Formula & Symmetry & System & Method & Calculated minimum direct band gap [eV] \\
\hline
GaAl2B2P5 & No. 160 & keeping the GaAl2B2As5 lattice & PBEsol+D3(BJ) & 0.800 \\